Pb2HfNbO6 (P4/mmm), P4/mmm order with 33% unlike pairs by HLE17 → DOS near EF (about ±0.4 eV) 0.334 states/eV per atom